Computed values

r2SCAN run on NiAl contact on BAs(001) finished: areal energy density of the interface = 1.45 J/m²
r2SCAN with HSE06 band edges run on Ta2B contact on 6H-SiC(000-1) (remark: this method failed its lab check) finished: n-type Schottky barrier = 1.13 eV, p-type Schottky barrier = 1.78 eV
r2SCAN+rVV10 run on film of Ag(111) on δ-MoN-type MoN(10−10) finished: work of separation (WoS) = 1.49 J/m², work of adhesion (limited to the metal's work of cohesion) = 1.49 J/m², equilibrium wetting angle θeq = 78 degrees, film–substrate separation = 2.04 Å
r2SCAN run on Ir3Be on amorphous HfO2 (remark: a learned potential made the glass) finished: Φm,vac (separated metal slab) = 4.570 eV, ideal work of separation with unrelaxed surfaces = 2.740 J/m²
r2SCAN+rVV10 run on hexagonal Ti5Si3(10-10) grown on rock-salt ThSe(100) finished: work of interfacial separation = 2.48 J/m², shortest nearest-neighbor distance across the interface = 2.48 Å, V_CPD = 0.94 eV
r2SCAN run on HfSi2 contact on 6H-SiC(000-1) finished: areal energy density of the interface = 1.69 J/m²
r2SCAN run on amorphous SiO2/predominantly crystalline HfO2 with an oxide layer of 75% tantalum and 25% indium (remark: a learned potential made the glass) finished: threshold-voltage change (ΔVTH) = -0.148 V, Δt (thickness added to the stack) = 3.119 Å, formation energy E_f per cation (crystalline oxide reference) = 0.258 eV
r2SCAN+rVV10 with HSE06 band edges run on trigonal BaSb2O6(10-12)/cubic Si(100) interface finished: ΔEv (BaSb2O6 relative to Si) = -3.76 eV, ΔEc (BaSb2O6 relative to Si) = -0.01 eV
HSE06 run on Er substituting for Ni at the NiSi(010)/Si(001) interface, 1.69·10¹⁴ at./cm² (remark: another sort of site lies lower; a lone dopant may differ; an idealized interface; the same calculation in r2SCAN failed its lab check) finished: substitutional impurity energy on the nickel site in the second atomic plane of NiSi, referenced to the principal interface site = 0.00 eV, energy of the impurity replacing Si in the third atomic layer of NiSi with respect to the main interface site = -0.60 eV, dopant energy on the Ni sublattice deep inside NiSi, relative to the primary interface site = 2.11 eV
r2SCAN+rVV10 with HSE06 band edges run on rock-salt MgO(100)/eulytite-type Bi4Ge3O12(110) interface finished: ΔEv (MgO relative to Bi4Ge3O12) = -0.23 eV
r2SCAN+rVV10 run on film of Ba(110) on delafossite-type PdCoO2(01−12) finished: film–substrate separation = 1.60 Å
r2SCAN+rVV10 with HSE06 band edges run on cubic TaN(100) on a wurtz-stannite Cu2HgSiS4(010) substrate (remark: this method failed a lab check: a barrier's change between two metals on one substrate) finished: n-type Schottky barrier = 0.76 eV, p-type Schottky barrier = 0.88 eV
r2SCAN+rVV10 run on hexagonal YB2(10-11) grown on monoclinic InTaO4(010) (remark: this method failed a lab check: work of separation) finished: work of interfacial separation = 2.20 J/m²
r2SCAN+rVV10 run on orthorhombic Ca3SiO(100) grown on rhombohedral TlSbTe2(10-14) finished: work of interfacial separation = 1.04 J/m², shortest nearest-neighbor distance across the interface = 2.56 Å, interface dipole (ID) = -1.84 eV
r2SCAN with hybrid band edges run on Dy0.7Al0.3O1.5/4H-SiC heterojunction (remark: a learned potential made the glass; this method failed a lab check: barrier for electrons; 4f levels left out) finished: conduction-band offset ΔEc (Dy0.7Al0.3O1.5 minus 4H-SiC) = 0.335 eV
r2SCAN+rVV10 run on film of Nb(110) on C49-type HfSi2(111) finished: film–substrate separation = 1.86 Å
HSE06 + SOC run on In0.125Al0.4375Ga0.4375As/In0.1875Al0.3125Ga0.5P on GaAs(001) finished: ΔEc (In0.1875Al0.3125Ga0.5P relative to In0.125Al0.4375Ga0.4375As) = -0.174 eV, ΔEv (In0.125Al0.4375Ga0.4375As relative to In0.1875Al0.3125Ga0.5P) = 0.373 eV, computed energy gap of In0.125Al0.4375Ga0.4375As = 1.746 eV, computed energy gap of In0.1875Al0.3125Ga0.5P = 1.946 eV
r2SCAN+rVV10 with HSE06 band edges run on PtSeS/WSSe vdW heterojunction (remark: this method failed a lab check: barrier for holes) finished: ΔEv (WSSe relative to PtSeS) = 1.396 eV
r2SCAN with HSE06 band edges run on Cd3Si/ZrO2 gate stack (remark: a learned potential made the glass; doubtful) finished: p-type Schottky barrier = 3.953 eV
r2SCAN+rVV10 run on hexagonal Co(10-10) grown on monoclinic BiS2(10-1) (remark: this method failed a lab check: work of separation) finished: work of interfacial separation = 2.34 J/m²
r2SCAN with HSE06 band edges run on TiC on AlGaN2(0001) (remark: this method failed its lab check) finished: n-type Schottky barrier = 1.86 eV, p-type Schottky barrier = 2.32 eV
r2SCAN with hybrid band edges run on Sr0.9Lu0.1O1.05/4H-SiC heterojunction (remark: a learned potential made the glass; this method failed a lab check: barrier for electrons) finished: conduction-band offset ΔEc (Sr0.9Lu0.1O1.05 minus 4H-SiC) = -0.625 eV
r2SCAN+rVV10 with dielectric-dependent hybrid r2SCAN band edges run on tetragonal CuGaSe2(110)/cubic AlP(110) interface (remark: this method missed its lab check) finished: ΔEc (CuGaSe2 relative to AlP) = -0.39 eV
r2SCAN+rVV10 run on orthorhombic Ti3B4(001) grown on monoclinic Sr2Ru3O10(110) finished: work of interfacial separation = 5.43 J/m², shortest nearest-neighbor distance across the interface = 1.49 Å, V_CPD = -1.49 eV
r2SCAN with HSE06 band edges run on largely disordered NiY/ZrO2 gate stack, interfacial oxygen 2 nm⁻² (remark: a learned potential made the glass; doubtful) finished: p-type Schottky barrier = 4.40 eV
r2SCAN run on substitutional P on the Si site at the β-Si3N4/Si(111) interface, 1.95·10¹⁴ at./cm² (remark: another sort of site lies lower; a nearly equal site gives another shift; energies inside the insulator are largely the cost of charging the slab; an idealized interface; this method failed its lab check) finished: E_bulk − E_interface for a substitutional dopant on the Si site of β-Si3N4, with E_interface taken at the main interface site = 4.21 eV, E_bulk − E_interface for a substitutional dopant on the N site of β-Si3N4, with E_interface taken at the main interface site = 2.34 eV
r2SCAN+rVV10 with HSE06 band edges run on tetragonal Sr3SiO5(101)/hexagonal InN(0001)A interface finished: ΔEv (Sr3SiO5 relative to InN) = -0.63 eV, ΔEc (Sr3SiO5 relative to InN) = 4.30 eV
r2SCAN+rVV10 with HSE06 band edges run on hexagonal Ti(10-10) on a trigonal CaZn2As2(10-11) substrate (remark: this method failed a lab check: a barrier's change between two metals on one substrate) finished: n-type Schottky barrier = 0.73 eV, p-type Schottky barrier = 0.48 eV
r2SCAN+rVV10 with HSE06 band edges run on hexagonal MoN(11-20) on a pyroxene-type BiGaO3(010) substrate (remark: this method failed a lab check: a barrier's change between two metals on one substrate) finished: n-type Schottky barrier = 0.54 eV, p-type Schottky barrier = 2.40 eV
r2SCAN+rVV10 run on K(110) on VN(001) (rock salt structure) finished: work of separation (WoS) = 0.71 J/m², work of adhesion (limited to the metal's work of cohesion) = 0.26 J/m², equilibrium wetting angle θeq = 0 degrees, film–substrate separation = 2.61 Å
r2SCAN+rVV10 run on Os(0001) on RhSi(001) (FeSi structure) finished: work of separation (WoS) = 4.16 J/m², work of adhesion (limited to the metal's work of cohesion) = 4.16 J/m², equilibrium wetting angle θeq = 82 degrees, film–substrate separation = 1.94 Å
dielectric-dependent PBE0 run on amorphous Si0.9Zr0.1O2 on 4H-SiC (remark: a learned potential made the glass) finished: computed dielectric film band gap (Eg) = 9.391 eV